{"formula": "In4Al3Sb7", "sg": "Cm", "case": "neutral In vacancy (site 1 of 4), 42-atom cell, from the pure elements", "xc": "PBEsol", "energy of formation [eV]": 1.94}
{"formula": "Ti-Ta compound Ti₂Ta", "sg": "P6/mmm", "case": "(10-11)-oriented surface, thickness t = 9.1 Å", "xc": "HSEsol", "remark": "doubtful: a label or description may not fit the structure that was computed", "work function φ [eV]": 4.61}
{"formula": "ordered Si₀.₅Ge₀.₂₅Sn₀.₂₅", "sg": "R3m", "case": "point defect V_Si⁰ (next to 4 Ge), relative to the pure elements, supercell of 32 atoms", "xc": "LDA", "energy of formation [eV]": 2.30}
{"formula": "Co-Ni-Zn compound Co₂Ni₈Zn", "sg": "C2/m", "xc": "PET-OMat-S (machine-learned potential)", "formation energy from the elements [eV/atom]": -0.04}
{"formula": "HfO₂ (hafnium oxide)", "sg": "Pca2₁", "case": "point defect Y_Hf, 25% Y doping", "xc": "r²SCAN+D3(BJ)", "total spin moment m_s of the cell [Bohr magnetons]": 1, "largest on-site spin moment [Bohr magnetons]": 0.273}
{"formula": "MgHg₃Zn₂Te₆ (magnesium mercury zinc telluride)", "sg": "P3m1", "case": "point defect Hgᵢ⁰, 36 atoms/cell", "xc": "r2SCAN", "calculated largest energy gap near the Fermi level [eV]": 0.278, "calculated E_LUMO − E_HOMO [eV]": 0.278}
{"formula": "Pt₆Ni₅Si (platinum nickel silicide)", "sg": "C2/m", "case": "point defect Ag_Ni (site 3 of 3), 1 out of 15", "xc": "r2SCAN", "remark": "doubtful: the run may have ended in a false, metastable or unconverged electronic or spin state", "change in average atomic volume [%]": 1.946}
{"formula": "BiMnSe3", "sg": "P21/m", "case": "(100) surface, 12.0 Å film", "xc": "r2SCAN", "remark": "doubtful: it includes the strain energy of another functional's geometry", "E_surf [J m⁻²]": 0.15}
{"formula": "Ta-Pt compound TaPt₅", "sg": "Cmmm", "case": "(0 1 0)-oriented surface, thickness t = 5.9 Å", "xc": "r²SCAN+SOC", "work function φ [eV]": 4.92}
{"formula": "PtCu3", "sg": "Pm-3m", "case": "V substituting for Pt, 1 in 8", "xc": "HSE06", "D(E) averaged from about 0.4 eV below to about 0.4 eV above E_F [states/eV per atom]": 0.246, "electron spin polarization in an energy window around E_F [%]": -3.33, "largest on-site spin moment [Bohr magnetons]": 2.433}
{"formula": "TaWSi₄ (tantalum tungsten silicide)", "sg": "C2/m", "xc": "r2SCAN", "a-axis lattice constant [Å]": 12.57, "unit-cell edge length b [Å]": 3.241, "unit-cell edge length c [Å]": 8.600}
{"formula": "Ir-Rh compound Ir₃Rh₂", "sg": "I4/mmm", "xc": "MS-B86bl", "D(E) averaged from about 0.4 eV below to about 0.4 eV above E_F [states/eV per atom]": 1.072}
{"formula": "SrPb₂F₆ (strontium lead fluoride)", "sg": "Immm", "case": "(0 0 1)-oriented surface, thickness t = 12.4 Å", "xc": "HSE06", "E_surf [J m⁻²]": 0.26}
{"formula": "La₃NiIn₃Ge₂ (lanthanum nickel indium germanide)", "sg": "P-62m", "case": "(10-10)-oriented surface, thickness t = 6.5 Å", "xc": "optPBE-vdW", "remark": "doubtful: it includes the strain energy of another functional's geometry", "E_surf [J m⁻²]": 0.91}
{"formula": "Mn3CdGe2", "sg": "P6/mmm", "xc": "PBEsol+DMFT", "largest long-lived d-shell local moment in the paramagnetic state [Bohr magnetons]": 2.865, "max. instantaneous d moment [Bohr magnetons]": 3.153}
{"formula": "V2CoNi2Si4", "sg": "P3m1", "case": "(11-20) surface, 7.5 Å film", "xc": "r²SCAN+rVV10", "D(E) averaged from about 0.2 eV below to about 0.2 eV above E_F [states/eV per atom]": 0.459, "electron spin polarization in an energy window around E_F [%]": 53.81, "largest on-site spin moment [Bohr magnetons]": 2.547}
{"formula": "Zr-Ir-Rh-Al compound Zr₃Ir₂RhAl₃", "sg": "P-62m", "case": "(10-10)-oriented surface, thickness t = 18.3 Å", "xc": "HSE06", "remark": "doubtful: it includes the strain energy of another functional's geometry", "E_surf [J m⁻²]": 2.24}
{"formula": "Sc₅O₂ (scandium oxide)", "sg": "P-1", "case": "point defect Mo_Sc (site 3 of 3), 1 out of 20", "xc": "MS-B86bl", "remark": "doubtful: it includes the strain energy of another functional's geometry", "substitution energy E_sub [eV]": 1.71}
{"formula": "Hf₂As (hafnium arsenide)", "sg": "P-62m", "case": "(10-10)-oriented surface, thickness t = 6.2 Å", "xc": "HSE12", "calculated bandgap [eV]": 0.00}
{"formula": "Pb₆STe₅", "sg": "P-1", "case": "point defect V_Pb⁰ (next to 2 S and 4 Te), relative to the pure elements, supercell of 24 atoms", "xc": "r2SCAN", "energy of formation [eV]": 2.15}
{"formula": "CaPtP (calcium platinum phosphide)", "sg": "P2₁3", "case": "point defect V_P⁰, 24 atoms/cell", "xc": "BLYP", "remark": "doubtful: the average over energy may be far from the value at the Fermi level itself, and can even change the other way", "D(E) averaged from about 0.4 eV below to about 0.4 eV above E_F [states/eV per atom]": 0.444}
{"formula": "Sr₂OsH₆ (strontium osmium hydride)", "sg": "Fm-3m", "case": "(1 1 0)-oriented surface, thickness t = 5.3 Å", "xc": "HSE06", "calculated bandgap [eV]": 2.79}
{"formula": "wolframite-type NiMoO₄", "sg": "P2/c", "case": "point defect Ti_Mo, 1 out of 8", "xc": "r²SCAN+rVV10", "remark": "not the ground state", "substitution energy E_sub [eV]": -0.42}
{"formula": "InGeTe₃", "sg": "P-31m", "case": "sheet, thickness of 4 layers", "xc": "PET-OMat-S+D3(BJ) (machine-learned potential)", "cleavage energy E_cl [J m⁻²]": 0.34}
{"formula": "fergusonite LaNbO4", "sg": "C2/c", "case": "P substituting for O (site 2 of 2), 1 in 16", "xc": "LDA", "total spin moment m_s of the cell [Bohr magnetons]": 1, "largest on-site spin moment [Bohr magnetons]": 0.297}
{"formula": "Pd-Ni compound Pd₇Ni", "sg": "Fm-3m", "case": "point defect V_Pd⁰ (next to 12 Pd), supercell of 32 atoms, under nickel-rich conditions", "xc": "MACE-MPA-0 (machine-learned potential)", "energy of formation [eV]": 1.26}
{"formula": "Zr3C", "case": "(11-20) film, about 8 Å thick, with Ta for the outermost Zr", "xc": "PBEsol", "mean distance to the closest neighbouring atom [Å]": 2.382, "thickness between the outermost atoms [Å]": 6.309, "distance from a substituted site to the nearest host atom in the film [Å]": 2.072}
{"formula": "ZrW₂MoN₂ (zirconium tungsten molybdenum nitride)", "sg": "P4mm", "xc": "v2-sregTM", "D(E) averaged from about 0.4 eV below to about 0.4 eV above E_F [states/eV per atom]": 0.600}
{"formula": "Sc₄Cu₃AgO₈ (scandium copper silver oxide)", "sg": "Imm2", "xc": "r2SCAN", "formation energy from the elements [eV/atom]": -2.59}
{"formula": "Ti₈Si₂C₃N₃", "sg": "P-3m1", "case": "point defect Zr_Ti (next to 6 N), 12.5% Zr doping", "xc": "HSE12s", "D(E) averaged from about 0.4 eV below to about 0.4 eV above E_F [states/eV per atom]": 0.244}
{"formula": "ordered Mg₀.₇₅Zn₀.₂₅O", "sg": "Imm2", "case": "(1 0 0)-oriented surface, thickness t = 8.7 Å", "xc": "HSE06", "calculated bandgap [eV]": 3.90}
{"formula": "Nb-Ir compound Nb₅Ir₇", "sg": "Pmm2", "case": "point defect V_Ir⁰ (site 3 of 5), supercell of 24 atoms, under iridium-rich conditions", "xc": "MS0", "remark": "doubtful: it includes the strain energy of another functional's geometry", "energy of formation [eV]": 2.72}